Computed values

K2Cu3Zn(PO4)3F [P21/m] / r2SCAN shifted to the HSE06 gap / long-wavelength refractive index: 1.68 / ε∞: 2.82 / n(589 nm): 1.71 / zero-frequency electronic birefringence Δn(0): 0.097 / birefringence value (Δn) at λ = 589 nm: 0.118 / Abbe number Vd: 31
C10H13BrO4S [P-1] / r2SCAN+rVV10 shifted to the HSE06 gap / long-wavelength refractive index: 1.70 / ε∞: 2.88 / n(589 nm): 1.72 / zero-frequency electronic birefringence Δn(0): 0.082 / birefringence value (Δn) at λ = 589 nm: 0.095 / Abbe number Vd: 41
LiGaPaBr6 [P-31c] / r2SCAN+rVV10 shifted to the HSE06 gap / long-wavelength refractive index: 1.89 / ε∞: 3.56 / n(589 nm): 1.93 / zero-frequency electronic birefringence Δn(0): 0.002 / birefringence value (Δn) at λ = 589 nm: 0.000 / Abbe number Vd: 28
Sr2CoInO5 [Cmc21] / r2SCAN+U shifted to the HSE06 gap / long-wavelength refractive index: 2.02 / ε∞: 4.07 / n(589 nm): 2.09 / zero-frequency electronic birefringence Δn(0): 0.008 / birefringence value (Δn) at λ = 589 nm: 0.016 / Abbe number Vd: 17
BaScNpO6 [P-31c] / r2SCAN shifted to the HSE06 gap + SOC / long-wavelength refractive index: 1.99 / ε∞: 3.96 / n(589 nm): 2.06 / zero-frequency electronic birefringence Δn(0): 0.125 / birefringence value (Δn) at λ = 589 nm: 0.145 / Abbe number Vd: 16
Rb5SrNbP4 [Cc] / r2SCAN+rVV10 shifted to the HSE06 gap / long-wavelength refractive index: 2.41 / ε∞: 5.83 / n(589 nm): 2.95 / zero-frequency electronic birefringence Δn(0): 0.059 / birefringence value (Δn) at λ = 589 nm: 0.130 / photon energy at which the direct absorption coefficient reaches 1 μm⁻¹: 1.90 eV
Mg5CrSe6 [C2/m] / r2SCAN shifted to the HSE06 gap / long-wavelength refractive index: 2.40 / ε∞: 5.77 / n(589 nm): 2.39 / zero-frequency electronic birefringence Δn(0): 0.017 / birefringence value (Δn) at λ = 589 nm: 0.237 / photon energy at which the direct absorption coefficient reaches 1 μm⁻¹: 1.80 eV
SrMg2Al2N4 [Cm] / r2SCAN shifted to the HSE06 gap / long-wavelength refractive index: 2.13 / ε∞: 4.54 / n(589 nm): 2.20 / zero-frequency electronic birefringence Δn(0): 0.061 / birefringence value (Δn) at λ = 589 nm: 0.076 / Abbe number Vd: 23
NaInSnSe4 [I-4] / r2SCAN+rVV10 shifted to the HSE06 gap / long-wavelength refractive index: 2.37 / ε∞: 5.63 / n(589 nm): 2.58 / zero-frequency electronic birefringence Δn(0): 0.171 / birefringence value (Δn) at λ = 589 nm: 0.178 / photon energy at which the direct absorption coefficient reaches 1 μm⁻¹: 2.56 eV
Ba2Pb(AsO4)2 [R-3m] / r2SCAN shifted to the HSE06 gap / long-wavelength refractive index: 1.91 / ε∞: 3.63 / n(589 nm): 1.94 / zero-frequency electronic birefringence Δn(0): 0.029 / birefringence value (Δn) at λ = 589 nm: 0.029 / Abbe number Vd: 38
Ba3Sc2O5Se [P4/mmm] / r2SCAN shifted to the HSE06 gap / long-wavelength refractive index: 2.12 / ε∞: 4.47 / n(589 nm): 2.18 / zero-frequency electronic birefringence Δn(0): 0.037 / birefringence value (Δn) at λ = 589 nm: 0.047 / Abbe number Vd: 23
Ba2CaS3 [Immm] / r2SCAN+rVV10 shifted to the HSE06 gap / long-wavelength refractive index: 2.12 / ε∞: 4.50 / n(589 nm): 2.22 / zero-frequency electronic birefringence Δn(0): 0.009 / birefringence value (Δn) at λ = 589 nm: 0.013 / Abbe number Vd: 15